DFT results

formula, system, method, remark, anharmonic frequency (Morse estimate) [cm-1]
(101)-oriented alpha-cristobalite SiO2 with 4.9 Q3 Si-OH surface sites per nm², "band of the O-H stretch of weakly hydrogen-bonded OH bonded to Si (2 modes per cell) at the reacting site after the step Al-O-H* + HfCl4 → Al-O-HfCl3* + HCl (earlier: AlMe3 monomer binds at O-H and loses Me as CH4, then H2O replaces the grafted group's Me with OH, releasing CH4 (twice)), 1.6 nm² cell", r²SCAN+rVV10, such values missed their lab check in r2SCAN+rVV10; the product may have lower forms; rough for a hydrogen-bonded group, 3572